Computed values

DFT (r2SCAN) gives an In atom (bonded to 5 O at 2.07 to 2.16 Å) in amorphous In-Zn oxide (In:Zn = 2:1) (defect-free, quenched sample 4) (remark: such values missed their lab check, which had only other elements; a learned potential made the glass) a ¹¹⁵In C_Q of 188 MHz and an asymmetry parameter η of the electric field gradient tensor of 0.17.
HSE06 on r²SCAN geometries gives an In atom (bonded to 5 O; to 6 O without the defect; 2.39 Å from the defect) at an O vacancy (charge +2; the missing O was bonded to 2 In and 1 Zn; nearest metals In at 2.4 Å, Zn at 2.5 Å, In at 2.6 Å, In at 3.3 Å and In at 3.6 Å) in amorphous mixed oxide of indium, gallium and zinc in the atomic proportions 10:1:1 (remark: such values missed their lab check, which had only other elements; a learned potential made the glass; the structure isn't a minimum in HSE06; includes a lasting rearrangement of the glass) a ¹¹⁵In C_Q of 203 MHz.
DFT (r2SCAN) gives an In atom (bonded to 5 O; to 6 O without the defect; 2.80 Å from the defect) at an O vacancy (charge 0; the missing O was bonded to 3 In; nearest metals In at 1.5 Å, In at 1.9 Å, In at 2.7 Å, In at 2.8 Å and Zn at 2.9 Å) in amorphous In-Zn oxide (In:Zn = 5:1) (remark: such values missed their lab check, which had only other elements; a learned potential made the glass) a ¹¹⁵In C_Q of -220 MHz and an asymmetry parameter η of the electric field gradient tensor of 0.52.
DFT (r2SCAN) gives an In atom (bonded to 6 O; to 5 O without the defect; 2.42 Å from the defect) at interstitial H (charge -1; as a hydroxyl; nearest metals In at 2.4 Å, In at 2.5 Å, In at 2.5 Å, In at 2.9 Å and Ga at 3.2 Å) in amorphous oxide of In and Ga in the atomic ratio 2:1 (remark: such values missed their lab check, which had only other elements; a learned potential made the glass; it may ionize in a larger cell; metals trap two of the electrons, and in HSE06 such forms are almost never as stable as charge +1; includes a lasting rearrangement of the glass) a ¹¹⁵In C_Q of 216 MHz and an asymmetry parameter η of the electric field gradient tensor of 0.53.